Calculated properties

crystal  symmetry  system  functional  remark  result  observed
monoclinic HfO2  P21/c  -1.5% biaxial strain in the (100) plane, other dimensions held  optB86b-vdW  doubtful  directional harmonic mean hole mass ⟨1/m_h*⟩⁻¹ 2.529 m_0  -
HfNb2TiSi4  Pmmm  at 10 GPa  PBE  -  electronic density of states near the Fermi level (within about 0.2 eV) 0.486 states/eV per atom  -
Mg₃SSeTe  P3m1  -  PET-OMat-S (machine-learned potential)  -  VRH shear modulus G 14.64 GPa; Young's modulus E in the Hill approximation 39.36 GPa; elastic tensor component C11 62.73 GPa; elastic tensor component C12 33.16 GPa; elastic tensor component C13 28.84 GPa; elastic tensor component C33 71.55 GPa  -
Mo₂S₃Se  P3̄m1  -  PBE+D3(BJ)  -  total-energy difference E − E(ordered P3m1) 1.401 meV per atom  -
HgP2  P43212  -  HSE06@PBE  -  calculated bandgap energy 1.9 eV  -
MnNiLa₃O₈  Cmcm  -  PBE+U  -  heat of formation -2.8 eV atom⁻¹  -
alpha-germanium monoselenide  -  -  r²SCAN+rVV10  -  conduction-band effective mass 0.25 m_0  -
cobalt aluminide  R3̄m  +1.5% uniaxial deformation along [112̄0]  PBEsol  -  lattice parameter c 11.50 angstrom; density 5.949 g cm⁻³; mean nearest-neighbour (NN) spacing 2.458 angstrom; shortest bond length from Al to its first coordination sphere 2.458 angstrom; longest Al–neighbour distance in the first coordination sphere 2.722 angstrom; strain averaged over the two transverse directions -0.555 %  unstrained CoAl (Pm-3m): density 6.07 g/cm³ (pycnometric)